Crystal & Symmetry & Functional & Volume [Å³ per atom] \\
\hline
HfSnO$_{4}$ & P2/c, no. 13 & HSEsol & 11.8 \\
Sr2Ca2Sb2O & I4/mmm & r2SCAN & 27.8 \\